Simulation summary

Crystal & Symmetry & System & Functional & Remark & Result \\
\hline
gaseous Ni(PF3)2⁻ & - & doublet, anion of: bis(trifluorophosphine)nickel & ωB97X-D3(BJ) & - & r(Ni-P) (center to ligand) 2.008 Å; bond angle ∠(P–Ni–P) 122 ° \\
amorphous Al$_{2}$O$_{3}$ with 7.2×10¹⁴ OH/cm² & - & reaction [C8H17S]* + MoCl5 → Cl* + [C8H17S]MoCl4 at a full inhibitor layer of 1-octanethiol (bound by OctSH + OH* → C8H17S* + H2O; 4.5 per nm²), less one molecule per cell,, 1.11 nm² cell, gas at 10 Pa & transition-state theory on optB88-vdW//r2SCAN+rVV10 & not checked against measurements; from a constrained structure, not a true saddle; in the adsorbed product the ligand only bridges to the surface; one patch of a glass that a learned potential made; the slab has a lower form; the true top may be higher; with estimated vibrations & log10 of the backward rate constant (s⁻¹) at 400 °C 7.1 \\
HCOOH(ads) on Mo(321) & - & - & detailed balance with unit sticking on r2SCAN+rVV10//rev-vdW-DF2 & the same calculation in rev-vdW-DF2 missed its lab check on binding energies & base-10 logarithm of the desorption rate constant in s⁻¹ at 200 °C -4.2; base-10 logarithm of the desorption rate constant in s⁻¹ at 300 °C -0.5; base-10 logarithm of the desorption rate constant in s⁻¹ at 400 °C 2.1 \\
a free-standing (010) film of 7 cation layers cut from monoclinic (P21/c) HfO2 & - & bare & LDA on r2SCAN+rVV10 geometries & not checked against measurements & surface formation energy (mean of both faces) 1.76 J/m²; E$_{rel}$ (reference: bulk monoclinic P21/c) 412.9 meV per cation; unsigned vacuum potential jump ΔV$_{vac}$ between opposite faces 0.00 eV \\
hydrogen-passivated Si$_{0.5}$Ge$_{0.5}$(100)-2×1 surface (one H on each dimer atom) & - & surface Si atom (bonded to H and 3 Ge; level with the surface's top heavy atom) & r2SCAN+rVV10 & one random arrangement of the alloy & d(Si–H) 1.49 Å; length of the shortest silicon–germanium bond 2.38 Å; d$_{max}$(Si–Ge) 2.44 Å \\
CH$_{2}$CCHCH* + O* -> CH$_{2}$CCHC* + OH* on Ir (111) & - & - & rev-vdW-DF2 & not checked against measurements & reaction energy for separately adsorbed reactants and products 0.25 eV \\
reaction SiI* + H* → HI* + Si* on Si-terminated tetragonal MoSi2(112) precovered with 7.3 Si per nm² & - & 1.24 nm² cell & r2SCAN+rVV10//rev-vdW-DF2 & the same calculation in rev-vdW-DF2 missed its lab check on clean surfaces' barriers; an adsorbed state may be short-lived; the surface itself rearranges; the layer rearranges into a lower form than its reference; the search may have missed a lower arrangement of the layer; only an estimate, as no saddle converged & reverse E$_{a}$ relative to isolated adsorbed products 1.15 eV \\
OH-containing amorphous SiO$_{2}$ (OH/Si molar ratio 1/6, cell composition Si$_{36}$O$_{75}$H$_{6}$) & - & reaction Si-OH + HCl → Si-Cl + H2O of one molecule with one Si-OH bond, at one 1.62 Å bond picked for a low transition state, with the attacked Si bonded to 4 O, and the leaving O to 1 H and 1 Si at an angle of 118° to the bond & transition-state theory on r2SCAN+rVV10 & not checked against measurements; the glass is a bond-switching model; rough, as the saddle's unstable mode wasn't resolved; a higher saddle may lie on the way; no tunnelling or back reaction & log10 of the attempt frequency in s⁻¹ at 900 °C, including the zero-point energy factor 10.7 \\
amorphous oxide of Ga and Zn in the atomic ratio 5:1 & - & O atom (neighbours Ga at 1.86 Å (which has 5 O), Zn at 1.89 Å (3 O), Zn at 1.99 Å (4 O), Zn at 2.40 Å (4 O); 2.38 Å from the defect) at an O vacancy holding two H (charge +1; as two H on metals; the missing O was bonded to 2 Ga and 2 Zn; nearest metals Ga at 2.0 Å, Zn at 2.0 Å, Zn at 2.3 Å, Ga at 2.4 Å and Ga at 3.3 Å) & HSE06 on r2SCAN geometries & a learned potential made the glass; this form is never the stable one in HSE06 & atomic s spin population ρ$_{s}$ in the PAW sphere 0.005 electrons; p-projected spin density integrated over the atomic PAW sphere 0.171 electrons \\
I scission step SiI$_{3}$OC(CH$_{3}$)(CHC(CH$_{3}$)(O))* → SiI$_{2}$OC(CH$_{3}$)(CHC(CH$_{3}$)(O))* + I* on the Ni/Si termination of NiSi(111) & - & - & RPBE//rev-vdW-DF2 & a lower, chelated state may have been missed; the barrier may be too low, as DFT didn't follow the whole path & activation energy from the adsorbed reactant 0.24 eV \\
gaseous PbCl4⁺ & - & doublet, cation of: lead tetrachloride & ωB97X-D3(BJ) & - & shortest centre–ligand Pb–Cl bond distance 2.299 Å; maximum Pb–Cl distance (central atom to ligand) 2.453 Å; smallest Cl–Pb–Cl valence angle 66 °; maximum Cl-Pb-Cl angle 126 ° \\
δ-phase ZnCl$_{2}$(100) & - & reaction Zn* + Cl* + CH3OH(g) → Zn(OCH3)* + HCl(g) at a top Zn atom (originally bonded to 4 Cl), 1.82 nm² cell & HSE06-D3(BJ)//r2SCAN+rVV10 & not checked against measurements & reaction energy of ligand uptake 0.69 eV \\
α-cristobalite SiO2(101) with 4.9 single silanols per nm² & - & band of the bend of OH bonded to Si (the lower in wavenumber of 2 such; one mode per cell) at the reacting site before the step O-H* + Si(nPr)(OMe)3 → O-Si(nPr)(OMe)2* + MeOH, 1.6 nm² cell & r2SCAN+rVV10 & such values missed their lab check in r2SCAN+rVV10 & harmonic wavenumber 905 cm-1; harmonic wavenumber ν̃ of the deuterated analogue (D instead of H) 660 cm-1 \\
wurtzite GaN & P63mc & Cl on N's site, charge +2, atom: Ga with 3 N at 1.88 to 1.89 Å and 1 Cl at 2.37 Å, 2.4 Å from the defect & HSE06 ΔSCF on r2SCAN geometries & such values missed their lab check, which had only other elements & E$_{B}$(Ga 2p) − E$_{B}$(Ga 2p, perfect crystal) 1.52 eV \\
gas-phase reaction e + CBrI$_{2}$ → CBrI + I⁺ + 2e & - & - & ωB97M-V//ωB97X-D3(BJ) & not checked against measurements & thermodynamic threshold (T = 0 K) 12.09 eV \\
WF$_{6}$ on fluorinated bixbyite Y$_{2}$O$_{3}$(111) (3.1 bridging F/nm²) & - & coverage 0.52 per nm², intact & r2SCAN+rVV10 & - & Q$_{Bader}$(adsorbate), net -0.56 e; adsorbate-induced shift of the vacuum level 0.58 eV \\
bare RuAl(110) & - & F atom (bonded to Si, and to Al of the surface; one of 2 alike) of intact adsorbed SiF4, coverage 1.00 per nm² & PBEsol ΔSCF on r2SCAN+rVV10 geometries & not checked against measurements; partly dissociated, with a bond stretched by over 18%; at best metastable, as a reacted form is lower & F 1s binding energy shift relative to F bonded to Si in gas-phase SiF$_{4}$ (work function of the adsorbate-free surface added) -4.89 eV \\
amorphous In-Ga-Zn oxide (In:Ga:Zn = 2:2:1) & - & Ga atom (bonded to 5 O at 1.84 to 2.31 Å), defect-free, quenched sample 3 & r2SCAN with semicore states & such values missed their lab check; a learned potential made the glass & ⁷¹Ga quadrupolar coupling constant C_Q -25.8 MHz \\
HfSi & Pnma & Si vacancy & r2SCAN meta-GGA & not checked against measurements & migration volume along a 11.0 Å³; Vineyard attempt frequency along a 9.3 THz; modulus of the transition state's imaginary vibrational frequency for the jump along the a axis 4.1 THz \\
amorphous In-Ga-Zn oxide (In:Ga:Zn = 1:1:4) & - & O atom (bonded to 1 In and 3 Zn; 2.80 Å from the defect) at an O vacancy holding one H (charge +1; as H on metal; the missing O was bonded to 1 In and 3 Zn; nearest metals Zn at 1.7 Å, Zn at 1.9 Å, In at 2.2 Å, Zn at 2.5 Å and Ga at 3.6 Å) & LAK on r2SCAN geometries & such values missed their lab check; a learned potential made the glass & ¹⁷O quadrupole coupling constant (C_Q) -1.18 MHz \\
amorphous oxide with a metal composition of In:Ga:Zn = 3:1:1 & - & In atom (bonded to 6 O; 3.11 Å from the defect) at interstitial H (charge +1; as a hydroxyl; nearest metals In at 2.6 Å, In at 2.7 Å, Zn at 2.9 Å, In at 2.9 Å and In at 3.1 Å) & LAK on r2SCAN geometries & such values missed their lab check, which had only other elements; a learned potential made the glass & indium-115 quadrupolar coupling C_Q 250 MHz \\
an isolated pair of neutral Zn and Ba atoms & - & lowest electronic state found, the interaction energy over the bare nuclei's repulsion & scalar-relativistic r2SCAN & not checked against measurements & screening function at r = 0.7 Å 0.0224; screening function at r = 0.8 Å 0.0153; screening function at r = 0.9 Å 0.0104; screening function at r = 1 Å 0.00722; screening function at r = 1.1 Å 0.00512; screening function at r = 1.2 Å 0.00371 \\
an adlayer of NH on Al/Ni-terminated NiAl(110) & - & 0.94 nm² cell & r2SCAN+rVV10//rev-vdW-DF2 & not checked against measurements; the surface itself rearranges & E$_{form}$ per adsorbate (mean, 10.7 nm⁻², reference states NH$_{3}$(g), H$_{2}$(g)) -0.28 eV; E$_{form}$ per adsorbate (mean, 12.8 nm⁻², reference states NH$_{3}$(g), H$_{2}$(g)) -0.17 eV \\
amorphous InGaZnO$_{4}$ & - & O atom (bonded to 2 In and 1 Ga at 1.83 to 2.21 Å), defect-free, quenched sample 8 & r2SCAN with semicore states & such values missed their lab check; a learned potential made the glass & ¹⁷O quadrupole coupling constant (C_Q) -5.01 MHz \\